{"formula": "IrRhPt10 intermetallic", "sg": "I4/mmm, #139", "xc": "SG4", "electronic density of states near the Fermi level (within about 0.4 eV) [states/eV per atom]": 1.459}